DFT results

| compound | space group | system | functional | remark | result |
|---|---|---|---|---|---|
| a 4-atom Zn cluster on Ru(0001), with a full layer of H in fcc hollows | - | lowest form found, unreacted with the surface | r2SCAN+rVV10 | this method missed its lab check; a larger cell may hold a lower, longer shape | binding energy per atom against isolated adatoms (positive if bound) 0.51 eV; energy to detach one atom as an isolated adatom 0.60 eV; energy per atom relative to the bulk metal 0.47 eV; binding energy per atom against free atoms (positive if bound) 1.21 eV; energy to split into adsorbed clusters of 2 and 2 atoms 0.65 eV |
| NbSi2 | P6222 | Na migration by the interstitial mechanism | r²SCAN | not checked against measurements | migration barrier (along [001]) 0.68 eV; migration barrier (in all three dimensions) 1.57 eV; solution energy at the highest saddle (against bulk Na) 6.66 eV |
| homogeneous gas-phase protolytic reaction between MoO<sub>2</sub>(NH<sub>2</sub>)Cl and NH<sub>3</sub> producing MoO<sub>2</sub>(NH<sub>2</sub>)<sub>2</sub> and HCl | - | - | ωB97M-V//ωB97X-D3(BJ) | this method missed its lab check on activation energies; the saddle lies below the separated products | activation enthalpy at 298 K (from separated reactants, singlet path) 53.9 kJ/mol |
| amorphous In-Ga-O with In:Ga = 2:1 | - | O atom (bonded to 3 In and 1 Ga at 1.87 to 2.31 Å), non-defective cell, melt-quench realization 3 | r²SCAN | such values missed their lab check; a learned potential made the glass; the sign means little, as η is near 1 | quadrupole coupling C_Q of ¹⁷O 2.85 MHz; field-gradient asymmetry η 0.95 |
| YF3(010) | - | reaction Y* + 3 F* + 2 CO(g) → Y vacancy + YF3(CO)2(g) at a top Y atom (originally bonded to 8 F), 1.66 nm² cell | RPBE//r2SCAN+rVV10 | not checked against measurements | overall reaction energy per atom removed 2.81 eV |
| interstitial H atom near the interface of a GeO<sub>2</sub> layer on Ge(110) | - | 7.7 Å into the Ge from interface 1, bonded to 2 Ge at charge +1 and to 1 Ge at charge -1, E<sub>F</sub> at the Ge VBM, vs. H<sub>2</sub> molecules | r²SCAN | one site in one model; not checked against measurements | formation energy (charge +1) 1.37 eV; formation energy (charge 0) 1.80 eV |
| gas-phase ion-pair formation e⁻ + Te(NH2)(OtBu) → Te(NH2)⁻ + OtBu⁺ (rearranged) + e⁻ | - | - | r2SCAN-D4//ωB97X-D3(BJ) | not checked against measurements | thermochemical threshold energy at 0 K 6.63 eV |
| Ni<sub>2</sub>Al<sub>3</sub> | P-3m1 | lanthanum substitutional on aluminum, lowest-energy inequivalent site, rich limits bounded by the elemental phases or spontaneous vacancy formation, competing compounds not considered | RPBE on r2SCAN geometries | not checked against measurements | solution energy (Ni-rich, La from bulk La) 1.37 eV; solution energy (Al-rich, La from bulk La) 2.36 eV |
| Si0.5Ge0.5(100)-(2×1), with one Cl on each dimer atom | - | etch step (*Ge)2GeCl2 → the surface without it + GeCl2(g) (GeCl2 leaving; once the site has reacted with 1 HCl), at the Ge that starts bonded to Cl at 2.17, Cl at 2.18, Ge at 2.45 and Ge at 2.46 Å, whose 2.45 Å bond breaks, whose 2.46 Å bond breaks, 1.22 nm² cell | r2SCAN+rVV10 | not checked against measurements; includes the strain of a crowded layer; one random arrangement of the alloy | reaction energy (to the adsorbed products, before desorption) 1.32 eV |
| ferroelectric orthorhombic hafnia | - | oxygen vacancy neighboring a titanium substitutional on hafnium, charge +1, spin 1/2, on the O site with 4 Hf at a mean 2.18 Å, about C1 symmetry, nucleus: O with 3 Hf at 2.09 to 2.32 Å and 1 Ti at 2.23 Å, 2.23 Å from the atom with the most spin | DD-PBE0 on HSE06 geometries | the electron may be partly the host's own | isotropic ¹⁷O hyperfine coupling a -1.11 MHz; axial ¹⁷O hyperfine coupling b (A∥ = a + 2b) -1.88 MHz; quadrupole coupling eQVzz/h of ¹⁷O 1.06 MHz; net spin on the atom (in its Voronoi cell) 0.019 electrons |
| amorphous Ga-Zn-O with Ga:Zn = 1:1 | - | mean spectrum of 8 random O atoms, non-defective cell, melt-quench realization 2, spectrum broadened by 1 eV, photon energies calibrated using the experimental ZnO peak | LAK with a full core hole on r2SCAN geometries | not checked against measurements; a learned potential made the glass | peak cross-section of the O K-edge absorption (1st of 2 peaks) 0.96 Mb; peak cross-section of the O K-edge absorption (2nd of 2 peaks) 0.86 Mb |
| S₁ on bare wurtzite ZnO(10-10) | - | - | rev-vdW-DF2 | the same calculation in r2SCAN+rVV10 missed its lab check on barriers; assumes that the spin changes freely along the path | hopping diffusion barrier in the easiest direction 1.280 eV; hopping diffusion barrier in the second easiest direction 1.317 eV |